Computed values

SevenNet-0 (machine-learned potential) gives Cs1 I6 K2 La1 in R3, no. 146 a B0 of 7 GPa. GGA-PBEsol gives Ba1 O6 Pb2 Ru1 in R-3, no. 148 a B0 of 77 GPa. GGA-PBEsol gives C4 Mo1 Si2 W1 in P3m1, no. 156 a B0 of 236 GPa. HSE06 predicts that Cu1 Ge2 Mn1 Y1 in I-4m2, no. 119 has a B0 of 88 GPa. PET-OMat-S (machine-learned potential) predicts that Mg4ZnCd3In4 in P-43m has a B0 of 43 GPa. PET-MAD-S 1.6 (machine-learned potential) predicts that Hf3 Rh2 Ta1 in P4/mmm, no. 123 has a B0 of 145 GPa. PET-OMat-S (machine-learned potential) gives Co1 Ni3 in I4/mmm, no. 139 a B0 of 192 GPa. HSE06 gives Ir1 Ni1 Pt2 in Pmmm, no. 47 (remark: doubtful) a B0 of 227 GPa. GGA-PBEsol gives Sr2PtSe in R-3m a B0 of 47 GPa. GGA-PBEsol gives Pb6 S7 Sn1 in R-3m, no. 166 a B0 of 60 GPa. PET-OMAD-S (machine-learned potential) gives C1 N3 Ti4 in Pmmm, no. 47 a B0 of 278 GPa. GGA-PBEsol predicts that B2 N1 P1 in Pmn2_1, no. 31 has a B0 of 228 GPa. GGA-PBEsol predicts that As1 Ni5 Si1 in P4/mmm, no. 123 has a B0 of 206 GPa. GGA-PBEsol predicts that Cu1 In1 Pt2 in Cmmm, no. 65 has a B0 of 194 GPa. PET-OMat-S (machine-learned potential) predicts that Mn1 Zn5 in Cmmm, no. 65 has a B0 of 82 GPa. GFN1-xTB (tight binding) gives C1 Ge3 in R-3m, no. 166 a B0 of 97 GPa.